DFT results

At the r2SCAN meta-GGA level, CdNi₂Si₂ (I4/mmm) shows a density of states within about 0.2 eV of the Fermi level of 0.466 states/eV per atom, a Drude plasma energy (mean over directions) of 5.531 eV, a Drude plasma energy (in the basal plane) of 5.636 eV, a Drude plasma energy (along c) of 5.313 eV, a resistivity times mean free path, ρλ (mean over directions) of 9.980 10⁻¹⁶ Ω m² and a resistivity times mean free path, ρλ (in the basal plane) of 9.694 10⁻¹⁶ Ω m².
At the HSE06 hybrid DFT level, ScAu₄ (I4/m) (ε = +2.4% along [110], all other strain components zero) shows a density of states within about 0.2 eV of the Fermi level of 0.236 states/eV per atom, an energy relative to the unstrained cell of 5.976 meV/atom and a uniaxial stress, positive in tension of 4.317 GPa.